DFT results

A N–C defect pair (N(O)–C(O)) in monoclinic hafnium oxide (P21/c) (charge +2, spin 1/2, on the O site with 3 Hf at a mean 2.08 Å and the O site with 3 Hf at a mean 2.08 Å, about C1 symmetry, nucleus: Hf with 6 O at 2.03 to 2.25 Å and 1 C at 2.38 Å, 2.38 Å from the atom with the most spin) was studied in PBEsol on HSE06 geometries (remark: hardly checked against measurements for such a metal; the orbital term is left out, and may be large; the isotropic part lacks core polarization), where its ¹⁷⁷Hf Fermi contact hyperfine interaction equals 41.7 MHz and its ¹⁷⁷Hf anisotropic hyperfine parameter b (A∥ = a + 2b) equals 4.88 MHz.